Simulation summary

pseudomorphic Cu on graphene | rev-vdW-DF2 (remark: the same calculation in r2SCAN+rVV10 missed its lab check on wetting) | energy per atom to add monolayer 1 from the unstrained bulk metal (negative if it wets) 0.76 eV | energy per atom to add monolayer 2 from the unstrained bulk metal 0.19 eV | energy per atom to add monolayer 3 from the unstrained bulk metal 0.03 eV | change in surface energy from the first monolayer, against the bulk metal 2.31 J/m² | binding energy per atom of the first monolayer against free atoms (positive if bound) 2.84 eV
pseudomorphic Pt film on Os(0001) | r2SCAN+rVV10 (remark: this method missed its lab check on wetting) | energy per atom to add monolayer 1 from the unstrained bulk metal (negative if it wets) -0.66 eV | energy per atom to add monolayer 2 from the unstrained bulk metal -0.01 eV | energy per atom to add monolayer 3 from the unstrained bulk metal 0.08 eV | change in surface energy from the first monolayer, against the bulk metal -1.64 J/m² | binding energy per atom of the first monolayer against free atoms (positive if bound) 6.77 eV | energy per atom to bury the first monolayer under the substrate's top layer 1.19 eV
pseudomorphic Ta film on the bare cubic TaN(100) surface | GGA-PBEsol (remark: the same calculation in r2SCAN+rVV10 missed its lab check on wetting; depends on the slab's thickness, as the crystal is unstable; a soft, vacancy-free slab, unlike the real crystal; the slab's layers can slide, which moves energies by 0.2 eV) | energy per atom to add monolayer 1 from the unstrained bulk metal (negative if it wets) 0.68 eV | energy per atom to add monolayer 2 from the unstrained bulk metal -0.10 eV | change in surface energy from the first monolayer, against the bulk metal 1.14 J/m² | binding energy per atom of the first monolayer against free atoms (positive if bound) 8.25 eV
pseudomorphic W film on Ag(110) | RPBE (remark: the same calculation in r2SCAN+rVV10 missed its lab check on wetting) | energy per atom to add monolayer 1 from the unstrained bulk metal (negative if it wets) 3.86 eV | energy per atom to add monolayer 2 from the unstrained bulk metal -0.40 eV | energy per atom to add monolayer 3 from the unstrained bulk metal -0.15 eV | change in surface energy from the first monolayer, against the bulk metal 4.94 J/m² | binding energy per atom of the first monolayer against free atoms (positive if bound) 3.79 eV | energy per atom to bury the first monolayer under the substrate's top layer -0.93 eV
pseudomorphic Ag film on Au(110) | GGA-PBEsol (remark: the same calculation in r2SCAN+rVV10 missed its lab check on wetting) | energy per atom to add monolayer 1 from the unstrained bulk metal (negative if it wets) -0.13 eV | energy per atom to add monolayer 2 from the unstrained bulk metal 0.04 eV | energy per atom to add monolayer 3 from the unstrained bulk metal -0.03 eV | change in surface energy from the first monolayer, against the bulk metal -0.18 J/m² | binding energy per atom of the first monolayer against free atoms (positive if bound) 3.22 eV | energy per atom to bury the first monolayer under the substrate's top layer 0.02 eV
pseudomorphic copper on face-centred cubic cobalt (111) | r2SCAN+rVV10 (remark: this method missed its lab check on wetting) | energy per atom to add monolayer 1 from the unstrained bulk metal (negative if it wets) -0.10 eV | energy per atom to add monolayer 2 from the unstrained bulk metal -0.05 eV | energy per atom to add monolayer 3 from the unstrained bulk metal 0.02 eV | change in surface energy from the first monolayer, against the bulk metal -0.30 J/m² | binding energy per atom of the first monolayer against free atoms (positive if bound) 4.24 eV | energy per atom to bury the first monolayer under the substrate's top layer 0.41 eV
pseudomorphic Mo on Pd(100) | r2SCAN+rVV10 (remark: this method missed its lab check on wetting; the slab's magnetism may be an artefact) | energy per atom to add monolayer 1 from the unstrained bulk metal (negative if it wets) 0.84 eV | energy per atom to add monolayer 2 from the unstrained bulk metal -0.04 eV | energy per atom to add monolayer 3 from the unstrained bulk metal 0.51 eV | change in surface energy from the first monolayer, against the bulk metal 1.77 J/m² | binding energy per atom of the first monolayer against free atoms (positive if bound) 5.15 eV | energy per atom to bury the first monolayer under the substrate's top layer -1.22 eV
pseudomorphic Co on Pd(111) | RPBE (remark: the same calculation in r2SCAN+rVV10 missed its lab check on wetting; the slab's magnetism may be an artefact) | energy per atom to add monolayer 1 from the unstrained bulk metal (negative if it wets) 0.56 eV | energy per atom to add monolayer 2 from the unstrained bulk metal 0.05 eV | energy per atom to add monolayer 3 from the unstrained bulk metal 0.29 eV | change in surface energy from the first monolayer, against the bulk metal 1.30 J/m² | binding energy per atom of the first monolayer against free atoms (positive if bound) 3.79 eV | energy per atom to bury the first monolayer under the substrate's top layer -0.57 eV
pseudomorphic Cu film on Ir(110) | GGA-PBEsol (remark: the same calculation in r2SCAN+rVV10 missed its lab check on wetting) | energy per atom to add monolayer 1 from the unstrained bulk metal (negative if it wets) -0.63 eV | energy per atom to add monolayer 2 from the unstrained bulk metal 0.00 eV | energy per atom to add monolayer 3 from the unstrained bulk metal 0.12 eV | change in surface energy from the first monolayer, against the bulk metal -0.97 J/m² | binding energy per atom of the first monolayer against free atoms (positive if bound) 4.70 eV | energy per atom to bury the first monolayer under the substrate's top layer 1.06 eV
pseudomorphic Au on Al(100) | RPBE (remark: the same calculation in r2SCAN+rVV10 missed its lab check on wetting) | energy per atom to add monolayer 1 from the unstrained bulk metal (negative if it wets) -0.57 eV | energy per atom to add monolayer 2 from the unstrained bulk metal 0.09 eV | energy per atom to add monolayer 3 from the unstrained bulk metal 0.01 eV | change in surface energy from the first monolayer, against the bulk metal -1.11 J/m² | binding energy per atom of the first monolayer against free atoms (positive if bound) 3.03 eV | energy per atom to bury the first monolayer under the substrate's top layer 0.16 eV
pseudomorphic Nb film on Pt(111) | rev-vdW-DF2 (remark: the same calculation in r2SCAN+rVV10 missed its lab check on wetting) | energy per atom to add monolayer 1 from the unstrained bulk metal (negative if it wets) -0.13 eV | energy per atom to add monolayer 2 from the unstrained bulk metal 0.01 eV | energy per atom to add monolayer 3 from the unstrained bulk metal 0.24 eV | change in surface energy from the first monolayer, against the bulk metal -0.32 J/m² | energy per atom to bury the first monolayer under the substrate's top layer -1.35 eV
pseudomorphic V film on Pt(111) | r2SCAN+rVV10 (remark: this method missed its lab check on wetting; the slab's magnetism may be an artefact) | energy per atom to add monolayer 1 from the unstrained bulk metal (negative if it wets) -0.09 eV | energy per atom to add monolayer 2 from the unstrained bulk metal -0.25 eV | energy per atom to add monolayer 3 from the unstrained bulk metal 0.09 eV | change in surface energy from the first monolayer, against the bulk metal -0.21 J/m² | binding energy per atom of the first monolayer against free atoms (positive if bound) 5.00 eV | energy per atom to bury the first monolayer under the substrate's top layer -1.46 eV
pseudomorphic V on Ir(110) | r2SCAN+rVV10 (remark: this method missed its lab check on wetting) | energy per atom to add monolayer 1 from the unstrained bulk metal (negative if it wets) -1.40 eV | energy per atom to add monolayer 2 from the unstrained bulk metal 0.38 eV | energy per atom to add monolayer 3 from the unstrained bulk metal -0.27 eV | change in surface energy from the first monolayer, against the bulk metal -2.16 J/m² | binding energy per atom of the first monolayer against free atoms (positive if bound) 6.31 eV | energy per atom to bury the first monolayer under the substrate's top layer -0.04 eV
pseudomorphic Os on Au(111) | rev-vdW-DF2 (remark: the same calculation in r2SCAN+rVV10 missed its lab check on wetting) | energy per atom to add monolayer 1 from the unstrained bulk metal (negative if it wets) 2.30 eV | energy per atom to add monolayer 2 from the unstrained bulk metal -0.32 eV | energy per atom to add monolayer 3 from the unstrained bulk metal 0.17 eV | change in surface energy from the first monolayer, against the bulk metal 4.98 J/m² | binding energy per atom of the first monolayer against free atoms (positive if bound) 6.41 eV | energy per atom to bury the first monolayer under the substrate's top layer -0.59 eV
pseudomorphic Ni film on Ir(111) | rev-vdW-DF2 (remark: the same calculation in r2SCAN+rVV10 missed its lab check on wetting) | energy per atom to add monolayer 1 from the unstrained bulk metal (negative if it wets) 0.03 eV | energy per atom to add monolayer 2 from the unstrained bulk metal 0.13 eV | energy per atom to add monolayer 3 from the unstrained bulk metal 0.22 eV | change in surface energy from the first monolayer, against the bulk metal 0.06 J/m² | energy per atom to bury the first monolayer under the substrate's top layer 0.00 eV
pseudomorphic V on Pd(100) | GGA-PBEsol (remark: the same calculation in r2SCAN+rVV10 missed its lab check on wetting) | energy per atom to add monolayer 1 from the unstrained bulk metal (negative if it wets) 0.38 eV | energy per atom to add monolayer 2 from the unstrained bulk metal -0.33 eV | energy per atom to add monolayer 3 from the unstrained bulk metal 0.19 eV | change in surface energy from the first monolayer, against the bulk metal 0.80 J/m² | energy per atom to bury the first monolayer under the substrate's top layer -1.45 eV